B1 scandium nitride, +0.75% biaxial strain parallel to (110) by hybrid DFT (HSE06) => mass density 4.279 g/cc, mean nearest-neighbor separation 2.249 Å, shortest bond length from N to its first coordination sphere 2.249 Å, longest N bond length in the first coordination shell 2.261 Å, strain along the (110) plane normal -0.312 % [observed: unstrained ScN (cubic, Fm-3m): density = 4.21 g/cm³ (theoretical density)]
PbV12As3 [No. 202] by DFT (r2SCAN) => mass density 7.909 g/cc, mean nearest-neighbor separation 2.415 Å, lattice constant a 9.569 Å, average distance from the Pb site to its 12 nearest neighbors 2.757 Å
CaH2Te2 [P-3m1] by r²SCAN+rVV10 => mass density 3.644 g/cc, mean nearest-neighbor separation 1.963 Å, lattice constant a 4.889 Å, length of lattice vector c 6.544 Å, avg. 1NN shell distance (Te site) 1.657 Å
CoRu3NbTi3 [No. 99] by DFT (PBEsol) => mass density 8.815 g/cc, mean nearest-neighbor separation 2.617 Å, lattice constant a 3.037 Å, length of lattice vector c 12.22 Å, average distance from the Nb site to its 14 nearest neighbors 2.840 Å
Au2Ni6La4SiGe7 [No. 121] by DFT (r2SCAN) => mass density 8.575 g/cc, mean nearest-neighbor separation 2.582 Å, lattice constant a 5.996 Å, length of lattice vector c 19.80 Å, average distance from the Au site to its 4 nearest neighbors 2.556 Å
Hf3PtS6Se2 [C2/m] by r²SCAN+rVV10 => mass density 6.797 g/cc, mean nearest-neighbor separation 2.503 Å, lattice constant a 24.13 Å, cell length b 3.638 Å, length of lattice vector c 6.206 Å, lattice parameter β (conventional cell) 104.2 degrees
InNi4Pt [No. 187] by DFT (PBEsol) => mass density 11.75 g/cc, mean nearest-neighbor separation 2.424 Å, lattice constant a 4.196 Å, length of lattice vector c 5.048 Å, average distance from the Pt site to its 11 nearest neighbors 2.598 Å
A15 IrCr3, -1.5% biaxial strain parallel to (001) by DFT (r2SCAN) => mass density 12.04 g/cc, mean nearest-neighbor separation 2.331 Å, shortest bond length from Ir to its first coordination sphere 2.546 Å, longest Ir bond length in the first coordination shell 2.584 Å
InAg2SeS2 [No. 9] by DFT (r2SCAN) => mass density 5.256 g/cc, mean nearest-neighbor separation 2.493 Å, lattice constant a 7.190 Å, cell length b 12.53 Å, length of lattice vector c 7.101 Å, lattice parameter β (conventional cell) 110.6 degrees
Re3Ge [No. 223] by DFT (PBEsol) => mass density 18.02 g/cc, mean nearest-neighbor separation 2.513 Å, lattice constant a 4.882 Å, average distance from the Re site to its 14 nearest neighbors 2.837 Å
Ca3HfRh8 [P3m1] by DFT (r2SCAN) => mass density 9.063 g/cc, mean nearest-neighbor separation 2.744 Å, lattice constant a 5.245 Å, length of lattice vector c 8.630 Å, average distance from the Ca site to its 16 nearest neighbors 3.122 Å
Ga2In3As2Sb3 [No. 160] by DFT (r2SCAN) => mass density 5.486 g/cc, mean nearest-neighbor separation 2.664 Å, lattice constant a 4.396 Å, length of lattice vector c 54.19 Å, average distance from the Ga site to its 4 nearest neighbors 2.635 Å
Co3MnTe2Se2 [No. 35] by DFT (PBEsol) => mass density 7.084 g/cc, mean nearest-neighbor separation 2.316 Å, lattice constant a 7.408 Å, cell length b 7.682 Å, length of lattice vector c 5.312 Å, average distance from the Co site to its 6 nearest neighbors 2.457 Å
Li5Cd [No. 189] by DFT (PBEsol) => mass density 2.230 g/cc, mean nearest-neighbor separation 2.886 Å, lattice constant a 5.102 Å, length of lattice vector c 4.861 Å, average distance from the Li site to its 12 nearest neighbors 2.960 Å
GaMnV2 [No. 40] by DFT (r2SCAN) => mass density 7.509 g/cc, mean nearest-neighbor separation 2.369 Å, lattice constant a 4.643 Å, cell length b 6.586 Å, length of lattice vector c 6.554 Å, average distance from the Mn site to its 14 nearest neighbors 2.700 Å
Nb3WSe8 [No. 187] by r²SCAN+D3(BJ) => mass density 6.964 g/cc, mean nearest-neighbor separation 2.580 Å, lattice constant a 3.414 Å, length of lattice vector c 25.86 Å, average distance from the Nb site to its 6 nearest neighbors 2.588 Å
Pt2ZrLi [No. 123] by DFT (PBEsol) => mass density 12.82 g/cc, mean nearest-neighbor separation 2.721 Å, lattice constant a 3.348 Å, length of lattice vector c 5.642 Å, average distance from the Zr site to its 12 nearest neighbors 2.889 Å
HgPb2S2Br2 [No. 12] by rev-vdW-DF2 => mass density 6.583 g/cc, mean nearest-neighbor separation 2.764 Å, lattice constant a 14.16 Å, cell length b 4.256 Å, length of lattice vector c 8.686 Å, lattice parameter β (conventional cell) 126.1 degrees
Mg3CdSe2Te2 [No. 160] by hybrid DFT (HSE06) => mass density 4.073 g/cc, mean nearest-neighbor separation 2.655 Å, lattice constant a 4.419 Å, length of lattice vector c 43.28 Å, average distance from the Mg site to its 4 nearest neighbors 2.702 Å
In7N3Sb2As2 [No. 1] by DFT (r2SCAN) => mass density 6.303 g/cc, mean nearest-neighbor separation 2.372 Å, lattice constant a 6.976 Å, cell length b 6.990 Å, length of lattice vector c 7.014 Å, avg. 1NN shell distance (In site) 2.336 Å
Ni4Ir3RuGe4 [No. 156] by DFT (PBEsol) => mass density 12.89 g/cc, mean nearest-neighbor separation 2.450 Å, lattice constant a 4.144 Å, length of lattice vector c 10.42 Å, avg. 1NN shell distance (Ir site) 2.679 Å
Ag2TiCl6 [R-3] by r²SCAN+D3(BJ) => mass density 3.909 g/cc, mean nearest-neighbor separation 2.396 Å, lattice constant a 6.447 Å, length of lattice vector c 16.87 Å, average distance from the Ti site to its 6 nearest neighbors 2.349 Å
In2PdLu6 [No. 189] by DFT (r2SCAN) => mass density 9.847 g/cc, mean nearest-neighbor separation 3.050 Å, lattice constant a 8.529 Å, length of lattice vector c 3.710 Å, avg. 1NN shell distance (Lu site) 3.353 Å
body-centered cubic zirconium by DFT (r2SCAN) => mass density 6.610 g/cc, mean nearest-neighbor separation 3.099 Å, lattice constant a 3.579 Å, average distance from the Zr site to its 8 nearest neighbors 3.099 Å [observed: density = 6.47 g/cm³ (β, bcc, high-temperature phase, actual measurement temperature unclear), a = 3.62 Å (β (bcc), high-temperature phase)]